First-principles data

V_O near the SiO2/Si(001) interface, 3.1 Å into the amorphous SiO2 from interface 2, at a site bonded to 2 Si | HSE06 (remark: one site in one model) | net spin moment (charge state +1) 1 μB | shortest distance across the vacancy, Si-Si (charge state +1) 4.02 Å | largest Hirshfeld spin of one atom, on Si (charge state +1) 0.66 μB
an O vacancy with 2 N in place of 2 O beside it near the interface of amorphous SiO2 on amorphous InGaZnO4 (model 2), 2.3 Å into the amorphous InGaZnO4 from interface 1 | HSE06 (remark: one site in one model; the defect moves or rebonds away from this site) | net spin moment (charge state +1) 1 μB | largest Hirshfeld spin of one atom, on N (charge state +1) 0.81 μB
regular C-C bond with added 2 H near the interface of SiO2 on the polar faces of 4H-SiC (model 4), 1.1 Å into the 4H-SiC from interface 1, the Si face, (0001), of 4H-SiC against SiO2 | HSE06 (remark: one site in one model) | net spin moment (charge state -1) 1 μB | largest Hirshfeld spin of one atom, on C (charge state -1) 0.54 μB
oxygen vacancy (V_O) close to the interface between amorphous Al2O3 and amorphous InGaZnO4, 4.3 Å into the amorphous Al2O3 from interface 1, at a site bonded to 4 Al | HSE06 (remark: one site in one model) | net spin moment (charge state +2) 0.00 μB | shortest distance across the vacancy, Al-Al (charge state +2) 3.07 Å
interstitial H near the Si(001)/Si3N4 interface, 0.5 Å into the Si from interface 1, bonded to 1 N at charge +1, bonded to 1 Si at charge -1 | HSE06 (remark: one site in one model; the H stays a proton, with its electrons on the stack's own atoms) | net spin moment (charge state 0) 1 μB | length of the H atom's shortest bond, to N (charge state 0) 1.018 Å | intrinsic atomic orbital (IAO) charge of the H atom (charge state 0) 0.28 e | largest Hirshfeld spin of one atom, on Si (charge state 0) 0.43 μB
near-interface Si DB (three Si back bonds) with extra Cl in Al2O3/Si(001), 0.9 Å into the Si from interface 1, the upper (001) face of Si against Al2O3 | HSE06 (remark: one site in one model) | net spin moment (charge state -1) 1 μB | length of the Cl atom's shortest bond, to Si (charge state -1) 2.139 Å | intrinsic atomic orbital (IAO) charge of the Cl atom (charge state -1) -0.26 e | largest Hirshfeld spin of one atom, on Si (charge state -1) 0.12 μB
an adatom of N on free-standing monolayer h-BN | HSE06 (remark: such sites, shapes and spins missed their lab check) | net spin moment (charge +1) 2 μB | net spin moment (charge 0) 1 μB | net spin moment (charge -1) 0.0 μB
substitutional Sn on the Se site in freestanding 2H-WSe2 monolayer | HSE06 (remark: such sites, shapes and spins missed their lab check) | net spin moment (charge +1) 1 μB | distance from the Sn atom to its nearest neighbour, W (charge +1) 3.03 Å | Bader charge of the Sn atom (charge +1) 0.55 e | net spin moment (charge 0) 2 μB | distance from the Sn atom to its nearest neighbour, W (charge 0) 2.97 Å | Bader charge of the Sn atom (charge 0) 0.41 e
substitutional Ga on the S site in freestanding 2H-MoS2 monolayer | HSE06 (remark: such sites, shapes and spins missed their lab check) | net spin moment (charge -1) 2 μB | distance from the Ga atom to its nearest neighbour, Mo (charge -1) 3.11 Å | Bader charge of the Ga atom (charge -1) 0.38 e
isolated F adatom on an unsupported 1T-ZrS2 monolayer | HSE06 (remark: such sites, shapes and spins missed their lab check) | net spin moment (charge +2) 1 μB | distance from the F atom to its nearest neighbour, Zr (charge +2) 1.88 Å | height of the F atom above the sheet's outer atomic plane (charge +2) 1.40 Å | Bader charge of the F atom (charge +2) -0.67 e | net spin moment (charge +1) 0.0 μB | distance from the F atom to its nearest neighbour, S (charge +1) 1.59 Å
substitutional N on the W site in freestanding WSi2N4 monolayer | HSE06 (remark: such sites, shapes and spins missed their lab check) | net spin moment (charge +1) 0.0 μB | net spin moment (charge 0) 1 μB | net spin moment (charge -1) 0.0 μB | net spin moment (charge -2) 1 μB
hydrogen interstitial close to the amorphous HfO2/amorphous In2O3 interface, 3.0 Å into the amorphous HfO2 from interface 2, bonded to 1 O at charge +1, bonded to 3 Hf at charge -1 | HSE06 (remark: one site in one model) | net spin moment (charge state +1) 0.00 μB | length of the H atom's shortest bond, to O (charge state +1) 0.986 Å | intrinsic atomic orbital (IAO) charge of the H atom (charge state +1) 0.35 e
Se/h-BN (one atom on a free-standing monolayer with a single N vacancy), the relaxed defect's two sides differ, and one is called the upper, where it lands from above | RPBE-D3(0) on r2SCAN+rVV10 geometries | net spin moment 1 μB
an O vacancy with added N near the interface of amorphous HfO2 on amorphous In3GaZn2O8, 0.1 Å into the amorphous HfO2 from interface 1 | HSE06 (remark: one site in one model) | net spin moment (charge state +2) 1 μB | length of the N atom's shortest bond, to O (charge state +2) 1.371 Å | intrinsic atomic orbital (IAO) charge of the N atom (charge state +2) -0.47 e | largest Hirshfeld spin of one atom, on N (charge state +2) 0.61 μB
vanadium on Hf's site beside a vacancy of S in free-standing monolayer 1T-HfS2 | HSE06 (remark: such sites, shapes and spins missed their lab check) | net spin moment (charge +2) 1 μB | distance from the V atom to its nearest neighbour, S (charge +2) 2.14 Å | Bader charge of the V atom (charge +2) 1.64 e | net spin moment (charge +1) 2 μB | distance from the V atom to its nearest neighbour, S (charge +1) 2.31 Å | Bader charge of the V atom (charge +1) 1.57 e
oxygen vacancy (V_O) close to the interface between amorphous Al2O3 and amorphous InGaZn4O7, 0.2 Å into the amorphous Al2O3 from interface 1, at a site bonded to 1 Al + 1 Ga + 2 Zn | HSE06 (remark: one site in one model) | net spin moment (charge state +2) 0.00 μB | shortest distance across the vacancy, Ga-Zn (charge state +2) 3.16 Å
interstitial hydrogen close to the interface of Al2O3 with the (0001) face of 4H-SiC, 4.9 Å into the amorphous Al2O3 from interface 1, the Si face, (0001), of 4H-SiC against Al2O3, bonded to 1 O at charge +1, bonded to 2 Al at charge -1 | HSE06 (remark: one site in one model) | net spin moment (charge state +1) 0.00 μB | length of the H atom's shortest bond, to O (charge state +1) 0.965 Å | intrinsic atomic orbital (IAO) charge of the H atom (charge state +1) 0.38 e
V_O–2F complex near the a-Al2O3/bixbyite In2O3(001) interface, 0.0 Å into the bixbyite In2O3 from interface 1 | HSE06 (remark: one site in one model) | net spin moment (charge state 0) 0.00 μB
Ga on As's site near the interface of pseudomorphic Al0.25Ga0.75As on GaAs(001), 4.9 Å into the Al0.25Ga0.75As from interface 1, at a site bonded to 1 Al + 3 Ga | HSE06 (remark: one site in one model) | net spin moment (charge state 0) 2 μB | length of the Ga atom's shortest bond, to Ga (charge state 0) 2.394 Å | intrinsic atomic orbital (IAO) charge of the Ga atom (charge state 0) -0.21 e | largest Hirshfeld spin of one atom, on Ga (charge state 0) 0.50 μB
an extra Cu atom in hydrogenated amorphous silicon, with 10% H, charge 0, mean over cells' lowest sites | r2SCAN (remark: a learned potential made the glass; charge or spin leaves the guest in some cells) | net spin moment 1 μB
N dangling bond (backed by three Ga) near the interface of Si3N4 on the polar faces of Al0.25Ga0.75N, 1.0 Å into the Al0.25Ga0.75N from interface 2, the N face, (000-1), of Al0.25Ga0.75N against Si3N4 | HSE06 (remark: one site in one model) | net spin moment (charge state 0) 1 μB | length of the N atom's shortest bond, to Ga (charge state 0) 1.913 Å | intrinsic atomic orbital (IAO) charge of the N atom (charge state 0) -0.60 e | largest Hirshfeld spin of one atom, on N (charge state 0) 0.71 μB
Re on Mo's site beside an adatom of H in free-standing monolayer 2H-MoTe2 | HSE06 (remark: the same atoms are lower as another defect; the spin is unsure; such sites, shapes and spins missed their lab check) | net spin moment (charge 0) 2 μB
N vacancy near the interface of Si3N4 on the polar faces of GaN, 1.4 Å into the GaN from interface 1, the Ga face, (0001), of GaN against Si3N4, at a site bonded to 4 Ga | HSE06 (remark: one site in one model) | net spin moment (charge state +3) 0.00 μB | shortest distance across the vacancy, Ga-Ga (charge state +3) 3.74 Å
N vacancy close to the GaN(0001)/Al2O3 interface, 1.5 Å into the GaN from interface 1, the Ga face, (0001), of GaN against Al2O3, at a site bonded to 4 Ga | HSE06 (remark: one site in one model) | net spin moment (charge state 0) 1 μB | shortest distance across the vacancy, Ga-Ga (charge state 0) 2.86 Å | largest Hirshfeld spin of one atom, on Ga (charge state 0) 0.17 μB
substitutional N on the S site in freestanding GaS monolayer | HSE06 (remark: such sites, shapes and spins missed their lab check) | net spin moment (charge -1) 0.0 μB | distance from the N atom to its nearest neighbour, Ga (charge -1) 1.89 Å | Bader charge of the N atom (charge -1) -1.56 e
S/h-BN (one atom on a free-standing monolayer with a single N vacancy), the relaxed defect's two sides differ, and one is called the upper, at the transition state for passing through | r2SCAN+rVV10 | net spin moment 1 μB
interstitial H near the interface of amorphous Al2O3 on amorphous In3GaZn2O8, 0.5 Å into the amorphous In3GaZn2O8 from interface 1, bonded to 1 O at charge +1, bonded to 1 Ga + 1 Zn at charge -1 | HSE06 (remark: one site in one model) | net spin moment (charge state -1) 0.00 μB | length of the H atom's shortest bond, to Ga (charge state -1) 1.703 Å | intrinsic atomic orbital (IAO) charge of the H atom (charge state -1) -0.31 e
Si dangling-bond center (•Si≡N3) with its Si replaced by P near the interface between SiO2 and the underlying Si3N4, 6.8 Å into the amorphous Si3N4 from interface 1 | HSE06 (remark: one site in one model) | net spin moment (charge state +1) 1 μB | length of the P atom's shortest bond, to N (charge state +1) 1.637 Å | intrinsic atomic orbital (IAO) charge of the P atom (charge state +1) 1.39 e | largest Hirshfeld spin of one atom, on P (charge state +1) 0.49 μB
O vacancy with added H near the amorphous HfO2/amorphous InGaZnO4 interface, 1.0 Å into the amorphous InGaZnO4 from interface 1 | HSE06 (remark: one site in one model; the passivant doesn't stay bonded at the defect) | net spin moment (charge state +2) 1 μB | length of the H atom's shortest bond, to O (charge state +2) 1.025 Å | intrinsic atomic orbital (IAO) charge of the H atom (charge state +2) 0.37 e | largest Hirshfeld spin of one atom, on In (charge state +2) 0.34 μB
As dangling bond (backed by one Al, one Ga and one In) with added H near the interface of Al2O3 on As-terminated In0.5Ga0.5As(001), 0.8 Å into the In0.5Ga0.5As from interface 2, the lower As-terminated (001) face of In0.5Ga0.5As against Al2O3 | HSE06 (remark: one site in one model) | net spin moment (charge state 0) 0.00 μB
isolated Au adatom on an unsupported 1T-SnS2 monolayer | HSE06 (remark: such sites, shapes and spins missed their lab check) | net spin moment (charge +2) 1 μB | distance from the Au atom to its nearest neighbour, S (charge +2) 2.31 Å | height of the Au atom above the sheet's outer atomic plane (charge +2) 0.47 Å | Bader charge of the Au atom (charge +2) 0.26 e | net spin moment (charge +1) 0.0 μB | distance from the Au atom to its nearest neighbour, S (charge +1) 2.30 Å
interstitial H near the interface of SiO2 on Si0.75Ge0.25(110) strained to Si, 0.6 Å into the Si0.75Ge0.25 from interface 2, bonded to 1 O at charge +1, bonded to 1 Si at charge -1 | HSE06 (remark: one site in one model) | net spin moment (charge state 0) 1 μB | length of the H atom's shortest bond, to Si (charge state 0) 1.497 Å | intrinsic atomic orbital (IAO) charge of the H atom (charge state 0) -0.11 e | largest Hirshfeld spin of one atom, on Si (charge state 0) 0.41 μB